First-principles data

- bixbyite diindium trioxide (No. 206), silver dopant on an indium site, In site with O coordination number 6 and average bond distance 2.19 Å, supercell moment 0 μB for charge 0, 1 μB for charge -1: HSE06 (remark: such barriers missed their lab check, and real ones can be far lower) classical capture barrier from the configuration-coordinate curves (electron capture at charge 0) 0.03 eV, Marcus capture barrier (electron capture at charge 0) 0.03 eV